Simulation summary

* GeSnO3 (space group Amm2): DFT-PBE (remark: doubtful) calculated bandgap 1.00 eV